Calculations on the P21/c monoclinic phase of Hf₀.₅Zr₀.₅O₂ with Sr dopants on 6.25% of cation sites and W co-dopants on 6.25% (stress-free, one quasi-random Hf14Zr14Sr2W2O64 cell) with r²SCAN+rVV10 yield a mean Born charge of strontium of 2.64 e, a mean Born charge of hafnium of 5.21 e, a mean Born charge of zirconium of 5.31 e, a mean Born charge of tungsten of 6.84 e and a mean Born charge of oxygen of -2.60 e.